Simulation summary

InGaTe2 [No. 160]; r2SCAN+rVV10; lowest zone-center optical phonon frequency (negative if imaginary) 41.55 cm^-1
B2NP [No. 187], pressure: 2 GPa; PBE+D3(BJ); lowest zone-center optical phonon frequency (negative if imaginary) -264.5 cm^-1
SrPbTi2O6 [No. 25]; SevenNet-0 (machine-learned potential) (remark: doubtful: it relaxed to a cell whose proportions differ from the given one's by over 8%); lowest zone-center optical phonon frequency (negative if imaginary) 70.50 cm^-1
Mg2Bi [No. 191]; PET-OMat-S (machine-learned potential); lowest zone-center optical phonon frequency (negative if imaginary) -100.0 cm^-1
Pt3Hg3Mg2 [Pm]; PET-OMat-S (machine-learned potential); lowest zone-center optical phonon frequency (negative if imaginary) 31.15 cm^-1
SnTeO4 [No. 62]; MACE-MPA-0 (machine-learned potential); lowest zone-center optical phonon frequency (negative if imaginary) -40.46 cm^-1
Zn2STe [No. 156]; DFT-PBE; lowest zone-center optical phonon frequency (negative if imaginary) 49.53 cm^-1
CdZnSe2 [P3m1]; DFT-PBE; lowest zone-center optical phonon frequency (negative if imaginary) 41.97 cm^-1
Ga3AlN4 [Cmmm], on the lattice of Sc3AlN4; PET-MAD-S 1.6 (machine-learned potential); lowest zone-center optical phonon frequency (negative if imaginary) -137.3 cm^-1
CeCo3Ag2 [No. 191]; PET-OMat-S (machine-learned potential); lowest zone-center optical phonon frequency (negative if imaginary) -49.27 cm^-1
cadmium(II) sulfate [No. 63]; DFT-PBEsol; lowest zone-center optical phonon frequency (negative if imaginary) 38.98 cm^-1; orientationally averaged electronic relative permittivity εr,∞ 3.185; directionally averaged long-wavelength refractive index 1.785
In2ZrN2S2 [No. 187]; PET-OMAD-S (machine-learned potential); lowest zone-center optical phonon frequency (negative if imaginary) -203.6 cm^-1
Ru3Rh [No. 187], biaxial ε∥ = -0.5%, (0001) plane; DFT-PBE; lowest zone-center optical phonon frequency (negative if imaginary) 122.7 cm^-1
MoRu [No. 123]; PET-OMAD-S (machine-learned potential); lowest zone-center optical phonon frequency (negative if imaginary) 148.8 cm^-1
GaBAsSb [Pmm2]; DFT-PBE; lowest zone-center optical phonon frequency (negative if imaginary) 69.69 cm^-1
Hf3SnO8 [No. 121]; DFT-PBE; lowest zone-center optical phonon frequency (negative if imaginary) 47.93 cm^-1
RuNiAl2 [No. 123]; DFT-PBE; lowest zone-center optical phonon frequency (negative if imaginary) 158.5 cm^-1
AgAuAl [No. 160]; SevenNet-l3i5 (machine-learned potential); lowest zone-center optical phonon frequency (negative if imaginary) 54.96 cm^-1
ZnO [F-43m], +1% biaxial strain in the (111) plane; PET-MAD-S 1.6 (machine-learned potential); lowest zone-center optical phonon frequency (negative if imaginary) 380.4 cm^-1
HfGeN2 [No. 123]; PET-OMAD-S (machine-learned potential); lowest zone-center optical phonon frequency (negative if imaginary) -121.4 cm^-1
HfZrN2 [No. 187]; SevenNet-l3i5 (machine-learned potential); lowest zone-center optical phonon frequency (negative if imaginary) 147.7 cm^-1
CdZnO2 [No. 160], biaxial ε∥ = -1%, (0001) plane; DFT-PBE; lowest zone-center optical phonon frequency (negative if imaginary) 62.08 cm^-1
VNiSi [No. 216], using the TaNiSi cell parameters; DFT-r2SCAN; lowest zone-center optical phonon frequency (negative if imaginary) 213.6 cm^-1
Ge2SnS2Te [Imm2]; PET-OMat-S (machine-learned potential); lowest zone-center optical phonon frequency (negative if imaginary) -136.5 cm^-1